First-principles data

| crystal | space group | theory | result |
|---|---|---|---|
| Y6Rh2Au | Immm | DFT (r2SCAN) | mean Y Bader volume 20.7 Å³; mean Rh Bader volume 30.7 Å³; mean Au Bader volume 41.6 Å³ |
| Sr2Cu(OH)6 | P21/c | DFT (r2SCAN) | single-crystal elastic constant C44 45.6 GPa; single-crystal elastic constant C55 33.5 GPa; single-crystal elastic constant C66 34.2 GPa; single-crystal elastic constant C15 -9.4 GPa; single-crystal elastic constant C25 -5.6 GPa; single-crystal elastic constant C35 -1.4 GPa |